Calculated properties

Q: What does DFT-r2SCAN give for NiP4W3 [#6]?
A: The absorptive part of the interband relative permittivity at 3 eV is 17 and the absorptive part of the interband relative permittivity at 5 eV is 14.

Q: What does r²SCAN+rVV10 give for MgBi2 [I4/mmm]?
A: The absorptive part of the interband relative permittivity at 3 eV is 12 and the absorptive part of the interband relative permittivity at 5 eV is 8.4.

Q: What does DFT-r2SCAN give for Ga2La3Rh4 [#12]?
A: The absorptive part of the interband relative permittivity at 3 eV is 15 and the absorptive part of the interband relative permittivity at 5 eV is 6.6.

Q: What does DFT-r2SCAN give for Cu2Ti3Zr [#99]?
A: The absorptive part of the interband relative permittivity at 0.5 eV is 66, the absorptive part of the interband relative permittivity at 0.75 eV is 53, the absorptive part of the interband relative permittivity at 1 eV is 42, the absorptive part of the interband relative permittivity at 1.25 eV is 36, the absorptive part of the interband relative permittivity at 1.5 eV is 31 and the absorptive part of the interband relative permittivity at 2 eV is 29.

Task: estimate the DFT-r2SCAN result for Co2Si2U [#139].
Answer: absorptive part of the interband relative permittivity at 3 eV 9.4 and absorptive part of the interband relative permittivity at 5 eV 10

Q: What does DFT-r2SCAN give for GaNi2Ta [#194]?
A: The absorptive part of the interband relative permittivity at 3 eV is 21 and the absorptive part of the interband relative permittivity at 5 eV is 12.

Q: What does DFT-r2SCAN give for Sr2PdPt4Si3 [P-4m2]?
A: The absorptive part of the interband relative permittivity at 3 eV is 7.4 and the absorptive part of the interband relative permittivity at 5 eV is 5.7.

Task: estimate the DFT-r2SCAN result for HfMgRh2 [#123].
Answer: absorptive part of the interband relative permittivity at 3 eV 11 and absorptive part of the interband relative permittivity at 5 eV 14

Q: What does DFT-r2SCAN give for InPt2SbSr [#11]?
A: The absorptive part of the interband relative permittivity at 0.5 eV is 59, the absorptive part of the interband relative permittivity at 0.75 eV is 34, the absorptive part of the interband relative permittivity at 1 eV is 25, the absorptive part of the interband relative permittivity at 1.25 eV is 19, the absorptive part of the interband relative permittivity at 1.5 eV is 17 and the absorptive part of the interband relative permittivity at 2 eV is 13.

Q: What does DFT-r2SCAN give for La2O6RhZn [#148]?
A: The absorptive part of the interband relative permittivity at 0.5 eV is 9.2, the absorptive part of the interband relative permittivity at 0.75 eV is 0.97, the absorptive part of the interband relative permittivity at 1 eV is 0.04, the absorptive part of the interband relative permittivity at 1.25 eV is 0.42, the absorptive part of the interband relative permittivity at 1.5 eV is 1.2 and the absorptive part of the interband relative permittivity at 2 eV is 1.3.

Task: estimate the DFT-r2SCAN result for Cu2La8Ru [#12].
Answer: absorptive part of the interband relative permittivity at 3 eV 11 and absorptive part of the interband relative permittivity at 5 eV 5.2

Task: estimate the DFT-r2SCAN result for HfMo5 [#65].
Answer: absorptive part of the interband relative permittivity at 0.5 eV 61, absorptive part of the interband relative permittivity at 0.75 eV 48, absorptive part of the interband relative permittivity at 1 eV 39, absorptive part of the interband relative permittivity at 1.25 eV 37, absorptive part of the interband relative permittivity at 1.5 eV 31 and absorptive part of the interband relative permittivity at 2 eV 28